DFT results

* hydroxylated α-cristobalite SiO2(101) (single silanols, 4.9 OH/nm²), N atom (in C7H11NZr; bonded to 2 C and Zr; accepting an H bond from O) of the adsorbed product of the step O-Zr(C5H5)(NMe2)2* + H → O-Zr(C5H5)(NMe2)* + HNMe2 (earlier: ZrCp(NMe2)3 binds at O-H and loses NMe2 as HNMe2), coverage 0.61 × 10¹⁴ cm⁻²: r2SCAN ΔSCF on r2SCAN+rVV10 geometries (remark: its lab check passed, but had no case like this; the product may have lower forms) EB(N 1s) (adsorbate-free surface E_vac = 0, calibrated to one experimental line) 402.91 eV
* Si3N4(0001) (β phase, NH2: 6.0 nm⁻², NH: 6.0 nm⁻²), surface N atom (bonded to H and Si, and to Si of the adsorbate; donating an H bond to N; level with the adsorbate-free surface's top heavy atom) beside the adsorbed product of the step N-H* + SiMe3Cl → N-SiMe2Cl* + CH4, coverage 0.67 × 10¹⁴ cm⁻²: HSE06 ΔSCF on r2SCAN+rVV10 geometries (remark: its lab check passed, but had no case like this; the product may have lower forms) EB(N 1s) (adsorbate-free surface E_vac = 0, calibrated to one experimental line) 401.24 eV, EB(N 1s) − EB(substrate N 1s) 0.80 eV
* 1 ML H(fcc)/Ru(0001), N atom (in C8H25N4Ti, which has no bond to the surface; bonded to 2 C and Ti; one of 3 alike) of reacted Ti(NMe2)4 (turned into C8H25N4Ti (with H from the slab, with no bond to the surface)), coverage 0.99 × 10¹⁴ cm⁻²: RPBE ΔSCF on r2SCAN+rVV10 geometries (remark: its lab check passed, but had no case like this; other products may be lower; the hole is probably overscreened in this small cell; a charge-transfer final state, so the main line may lie higher) EB(N 1s) (EF = 0, calibrated to one experimental line) 399.02 eV